Simulation summary

DFT (r2SCAN) run on zinc blende GaP (F-43m), pair made of Cd on the Ga site and Si on the Ga site (Cd_Ga–Si_Ga), in the q = 0 charge state finished: Bader charge of P (one atom 1.4 Å from the defect's centre) = -1.08 e, Bader charge of P (mean over 2 atoms 3.0 Å from the defect's centre) = -1.03 e, Bader charge of P (mean over 2 atoms 3.2 Å from the defect's centre) = -0.80 e, Bader charge of Ga (mean over 2 atoms 3.3 Å from the defect's centre) = 0.80 e, Bader charge of Ga (mean over 2 atoms 3.4 Å from the defect's centre) = 0.80 e, Bader charge of P (one atom 4.0 Å from the defect's centre) = -1.04 e
DFT (r2SCAN) run on zinc blende InP (F-43m), pair made of Si on the In site and the H interstitial (Si_In–H_i), in the q = 0 charge state finished: Bader charge of P (mean over 3 atoms 2.4 Å from the defect's centre) = -1.00 e, Bader charge of In (mean over 3 atoms 3.1 Å from the defect's centre) = 0.84 e, Bader charge of P (one atom 3.6 Å from the defect's centre) = -0.79 e, Bader charge of P (mean over 3 atoms 3.7 Å from the defect's centre) = -0.82 e, Bader charge of In (mean over 6 atoms 4.4 Å from the defect's centre) = 0.82 e